Computed values

formula, case, functional, remark, free-surface segregation energy from a substitutional site in bulk Cu (negative if bound) (solute at its most stable site on either fracture surface) [eV]
Co at the Σ7 (321)[-111] symmetric tilt grain boundary in fcc Cu, one solute atom per 0.96 nm², r2SCAN meta-GGA, not checked against measurements, -0.02